compound	space group	system	theory	result
Pb₂HfTiO₆	P4/mmm, tetragonal	-	DFT-PBEsol	formation energy -2.42 eV/atom
CSi₃	P3m1, trigonal	(11-20) slab, film 10.1 angstroms in thickness	DFT-PBEsol	mean distance to the nearest neighbour 2.000 Å; distance between the film's outermost nuclei 9.958 Å; shortest distance between two atoms 1.828 Å